Computed values

Ir2 Ni2 Ru3 in No. 166 | HSE06 | D(E) averaged from about 0.2 eV below to about 0.2 eV above EF: 0.828 states/eV per atom
NiCo2Ga3 in P4/mmm | r2SCAN | D(E) averaged from about 0.2 eV below to about 0.2 eV above EF: 0.449 states/eV per atom
Sn3S4Te2 in P3m1, -1% biaxial strain in the (0001) plane | rev-vdW-DF2 | D(E) averaged from about 0.2 eV below to about 0.2 eV above EF: 0.379 states/eV per atom | strain energy Es: 2.008 meV atom⁻¹ | direction-averaged in-plane stress σip (positive for tension): -1.065 GPa
Co1 In1 Re1 in No. 107 | r2SCAN | D(E) averaged from about 0.2 eV below to about 0.2 eV above EF: 0.705 states/eV per atom | avg. Fermi velocity vF: 2.473 10⁵ m/s | spin polarization near EF: -49.83 % | GH: 78.15 GPa | VRH Young's modulus: 206.6 GPa | second-order elastic constant C11: 338.1 GPa
Al4 Ge2 Pt1 Sc2 in No. 139 | PBEsol | D(E) averaged from about 0.2 eV below to about 0.2 eV above EF: 0.372 states/eV per atom
Fe2 O1 Y1 in No. 74, -0.5% [010] uniaxial strain | r2SCAN | D(E) averaged from about 0.2 eV below to about 0.2 eV above EF: 0.629 states/eV per atom | spin polarization near EF: 23.10 % | largest atomic spin magnetic moment: 2.179 μB
Hf4Ru3Co in Pmmm, +1% biaxial strain in the (001) plane | WC | D(E) averaged from about 0.2 eV below to about 0.2 eV above EF: 0.546 states/eV per atom | spin polarization near EF: 22.42 % | largest atomic spin magnetic moment: 0.499 μB
Co2 Mn1 Ni1 Ru4 in No. 38 | r2SCAN (remark: doubtful) | D(E) averaged from about 0.2 eV below to about 0.2 eV above EF: 0.926 states/eV per atom | spin polarization near EF: 14.60 % | GH: 113.7 GPa | VRH Young's modulus: 291.7 GPa | largest atomic spin magnetic moment: 3.228 μB | VRH Poisson's ratio: 0.282
Au1 C2 Ge1 W4 in No. 187 | HISS | D(E) averaged from about 0.2 eV below to about 0.2 eV above EF: 0.393 states/eV per atom
ordered Sc3Zr0.5Ti0.5O in No. 8, at the lattice parameters of Sc6HfZrO2 | LDA | D(E) averaged from about 0.2 eV below to about 0.2 eV above EF: 1.242 states/eV per atom
Mn4 Si1 V3 in No. 166 | PBEsol | D(E) averaged from about 0.2 eV below to about 0.2 eV above EF: 0.599 states/eV per atom | spin polarization near EF: -41.36 % | largest atomic spin magnetic moment: 0.522 μB
Al1 Ni4 Pt3 in No. 25 | MGGAC | D(E) averaged from about 0.2 eV below to about 0.2 eV above EF: 0.695 states/eV per atom | spin polarization near EF: -53.94 % | largest atomic spin magnetic moment: 0.937 μB